Calculated properties

Crystal	System	Method	Remark	Result
the reaction CHNH* → HCN* + H* on Si-terminated C49-TiSi2(021) (axes a < c < b)	-	r2SCAN+rVV10//rev-vdW-DF2	the same calculation in rev-vdW-DF2 missed its lab check	activation energy from the adsorbed reactant 0.92 eV
reaction Mo(CH2CHCH2)Cp(CO)* → Mo(CH2CHCH2)(Cp)* + CO* on Mo(321)	-	RPBE//rev-vdW-DF2	the barrier may be too low, as DFT didn't follow the whole path	activation energy from the adsorbed reactant 0.67 eV
Al(CH₃)₃F* → Al(CH₃)₃* + F* on W(110)	-	RPBE//rev-vdW-DF2	a pose with a barely broken bond is lower; only an estimate, as no saddle converged	activation energy from the adsorbed reactant 0.12 eV
cyclo[C(C(C)(CH₂))CHCHCCHCH](ads) → cyclo[C(C(C)(CH))CHCHCCHCH](ads) + H(ads) on Ru(101̄1)	-	r2SCAN+rVV10//rev-vdW-DF2	the same calculation in rev-vdW-DF2 missed its lab check	activation energy from the adsorbed reactant 0.79 eV
CH₃C(O)CHC(O)CH₂O* → CH₃C(O)CHC(O)CHO* + H* on Cu(111)	-	r2SCAN+rVV10//rev-vdW-DF2	the same calculation in rev-vdW-DF2 missed its lab check	activation energy from the adsorbed reactant 0.92 eV
the reaction SiH2I* → SiHI* + H* on Si-terminated IrSi(011) (axes b < a < c)	-	RPBE//rev-vdW-DF2	-	activation energy from the adsorbed reactant 0.22 eV
the reaction HCN* → CN* + H* on Ni/Si-terminated NiSi(111)	-	optB88-vdW//rev-vdW-DF2	the same calculation in rev-vdW-DF2 missed its lab check	activation energy from the adsorbed reactant 1.42 eV; energy of the activated complex relative to the reactant in the gas phase -0.65 eV
step Cu(CH₃N(CH₃)CH₂C(CH₃)O)* → Cu* + CH₃N(CH₃)CH₂C(CH₃)O* on the Al-terminated θ-CuAl₂(001) surface	-	r2SCAN+rVV10//rev-vdW-DF2	the same calculation in rev-vdW-DF2 missed its lab check; the saddle has no imaginary mode on a rigid slab	activation energy from the adsorbed reactant 0.49 eV
surface reaction SiH(ads) → H(ads) + Si(ads) on Rh(211)	-	optB88-vdW//rev-vdW-DF2	the same calculation in rev-vdW-DF2 missed its lab check	activation energy from the adsorbed reactant 0.04 eV
reaction acac* → CH₃CCHC(CH₃)O* + O* on Al/Ir-terminated IrAl(110)	acac: acetylacetonate	RPBE//rev-vdW-DF2	-	activation energy from the adsorbed reactant 0.42 eV
reaction Mo(N(CH3)2)N* → MoN* + N(CH3)2* on Mo/N-terminated β-Mo2N(001)	-	optB88-vdW//rev-vdW-DF2	the same calculation in rev-vdW-DF2 missed its lab check	activation energy from the adsorbed reactant 1.19 eV
reaction AlBrCl(a) → AlBr(a) + Cl(a) on Al-terminated γ-TiAl(110)	-	rev-vdW-DF2	this method missed its lab check	activation energy from the adsorbed reactant 0.34 eV
the reaction C2* → 2 C* on Si-terminated TiSi(210) (axes b < c < a)	-	optB88-vdW//rev-vdW-DF2	the same calculation in rev-vdW-DF2 missed its lab check; the surface itself rearranges; only an estimate, as no saddle converged	activation energy from the adsorbed reactant 1.42 eV
BH₂* → BH* + H* on Co(0001)	-	r2SCAN+rVV10//rev-vdW-DF2	the same calculation in rev-vdW-DF2 missed its lab check	activation energy from the adsorbed reactant 0.21 eV
cleavage of CH₂CHCHNC* into CH₂CHCH* and CN* on δ-Ni₂Si(100) terminated by Ni (axis convention b < a < c)	-	RPBE//rev-vdW-DF2	-	activation energy from the adsorbed reactant 1.11 eV
decomposition of CH₂NH₂* into CH₂NH* and H* over the Mo/Si-terminated (110) facet of MoSi₂ in its tetragonal phase	-	rev-vdW-DF2	this method missed its lab check	activation energy from the adsorbed reactant 1.06 eV
elementary step CH₂C(C)C(CH₂)CH₂* + * → CH₂CCH₂* + CH₂CC* on Al-terminated RuAl(100)	-	optB88-vdW//rev-vdW-DF2	the same calculation in rev-vdW-DF2 missed its lab check	activation energy from the adsorbed reactant 1.28 eV
the reaction HCO* → CO* + H* on Al/Ni-terminated NiAl(110)	-	r2SCAN+rVV10//rev-vdW-DF2	the same calculation in rev-vdW-DF2 missed its lab check	activation energy from the adsorbed reactant 0.94 eV
reaction Ti(CH3)(Cp)* → Ti(CH3)* + (Cp)* on Al-terminated Al3Ti(110)	-	optB88-vdW//rev-vdW-DF2	the same calculation in rev-vdW-DF2 missed its lab check; the saddle has no imaginary mode on a rigid slab; a much lower path may exist; DFT didn't follow the whole path	activation energy from the adsorbed reactant 1.77 eV
the reaction Ti(CH3CH(CH3)OH)(CH3CH(CH3)O)3(NH)* → Ti(CH3CH(CH3)O)3(NH)* + CH3CH(CH3)OH* on N/Ti-terminated TiN(100)	-	RPBE//rev-vdW-DF2	-	activation energy from the adsorbed reactant 0.13 eV
elementary step CH₃NH* + * → CH₃* + NH* on tetragonal WSi₂(112) with Si termination	-	r2SCAN+rVV10//rev-vdW-DF2	the same calculation in rev-vdW-DF2 missed its lab check; the surface itself rearranges	activation energy from the adsorbed reactant 2.49 eV
elementary step C₂H₅* → CH₃CH* + H* on the Ru/Si-terminated (110) surface of RuSi in the CsCl structure type	-	rev-vdW-DF2	this method missed its lab check	activation energy from the adsorbed reactant 0.67 eV
the reaction C2* → 2 C* on Si-terminated Mo3Si(110)	-	RPBE//rev-vdW-DF2	-	activation energy from the adsorbed reactant 1.66 eV
SiF₃* → SiF₂* + F* on Ir(111)	-	RPBE//rev-vdW-DF2	-	activation energy from the adsorbed reactant 1.69 eV